Computed values

* V₂Al₅Ge₅(021) surface (space group Cmcm, no. 63), Al termination above Ge, Al and Ge and, on the other side, Ge termination above Al and Al: r2SCAN avg. surface energy γs 1.01 J m⁻², average tensile surface stress (τ11 + τ22)/2 2.0 N/m
* ordered In₀.₇₅Al₀.₂₅Sb (space group I4̄2m, no. 121), magnesium substitutional on indium, Wyckoff position 2a at (0, 0, 0), chemical potentials most favourable to the defect: r2SCAN+rVV10 with HSE06 band edges formation energy ΔEf with the Fermi level at the center of the bandgap 0.24 eV
* monoclinic Ba₂TiO₄, potassium substitutional on barium, 4e site (0.31, 0.16, 0.07): r2SCAN with HSE06 band edges acceptor level (0/−1) above Ev 1.10 eV, acceptor level (0/−1) below Ec 4.64 eV
* zinc-blende ZnS (space group F-43m), Ag on Zn's site next to Na on Zn's site: HSE06 pairing energy for Ag_Zn (q = +1) + Na_Zn (q = -1) ⇌ (Ag_Zn–Na_Zn) (q = 0) (energy released on pairing) 0.96 eV, pairing energy for Ag_Zn (q = 0) + Na_Zn (q = -1) ⇌ (Ag_Zn–Na_Zn) (q = -1) (energy released on pairing) 0.18 eV, pairing energy for Ag_Zn (q = -1) + Na_Zn (q = -1) ⇌ (Ag_Zn–Na_Zn) (q = -2) (energy released on pairing) -0.49 eV
* TlCuHfS3 (space group Cmcm), (010) surface, ending in Tl over 2 S, from the bulk band edges: r2SCAN VBM depth below vacuum 4.07 eV
* CuGa₃As₂Se₂(114) surface (space group P4̄m2, no. 115), CuGa₃As₂Se₂ termination above CuGa₃As₂Se₂, from the bulk band edges: HSE06 electron affinity χ 4.31 eV
* bulk 2H-MoS₂ (space group P6₃/mmc, no. 194), chlorine hopping between interstitial positions, singly negative: r2SCAN (remark: r2SCAN's barrier changed by -0.26 eV from the smaller supercell to the larger, so it may not be converged in the cell's size) energy barrier for migration within the (0 0 1) plane 1.15 eV
* CeNiAs (space group P6̄m2, no. 187): r2SCAN net magnetization 0.34 Bohr magnetons per atom
* SrCa₈As₆ (space group R3̄, no. 148), calcium-site vacancy, growth environment most conducive to this defect, lattice site 6c (0, 0, 0.33): r2SCAN+rVV10 with HSE06 band edges formation energy ΔEf with the Fermi level at the center of the bandgap 0.99 eV
* MgTa₂O₆ (space group Pbcn, no. 60), tungsten substitutional on tantalum: HSE06 triple acceptor level (−2/−3) above Ev 5.42 eV, triple acceptor level (−2/−3) below Ec 0.33 eV
* Y2V2O7 (space group Fd-3m), neutral O vacancy, site 48f at 0.42 0.12 0.12, O-rich: r2SCAN+U ΔEf 3.20 eV
* CuInTiS4 (space group Imma), (011) surface, ending in In over Cu: r2SCAN work function Φ 5.00 eV
* YPSe3S (space group P-1), Br on Se's site, site 2i at 0.43 0.26 0.38: HSE06 donor level (+1/0) above Ev 1.33 eV, donor level (+1/0) below Ec 0.82 eV, acceptor level (0/−1) above Ev 1.36 eV, acceptor level (0/−1) below Ec 0.79 eV
* monoclinic AgSbS₂ (space group C2/c, no. 15), silver-on-antimony antisite, at the chemical potential limit most favorable to the defect: r2SCAN with HSE06 band edges (remark: further charges may be stable) formation energy ΔEf with the Fermi level at the center of the bandgap 0.64 eV
* ordered GaSb₀.₁₂₅As₀.₈₇₅ (space group F4̄3m, no. 216), carbon substitutional on arsenic, Wyckoff site 24g, x = 0.0, y = 0.25, z = 0.25, growth conditions minimizing the defect's E_form: r2SCAN with HSE06 band edges charge-state 0 formation energy (EF at the VB maximum) 2.12 eV, charge-state -1 formation energy (EF at the VB maximum) 2.15 eV
* InGaZnO₄ (space group P2/m, no. 10), complex formed by a tin substitutional on indium and a fluorine substitutional on oxygen, ordered alloy: HSE06 (remark: shallow levels aren't counted) equilibrium charge state over the whole gap 2 e